DFT results

Compound; Case; Theory; Remark; Carbon-13 contact hyperfine coupling [MHz]; Dipolar part of the ¹³C hyperfine interaction, (A∥ − A_iso)/2 [MHz]
zinc-blende SiC; vanadium-on-Si substitution, 3C polytype, charge 0, spin 1/2, about D2d symmetry, nucleus: C with 4 Si at 1.89 Å, 3.61 Å from the atom with the most spin, mean of 8 alike; r2SCAN on HSE06 geometries; in a test radical the isotropic part was over 25% off the all-electron value; 0.11; 0.45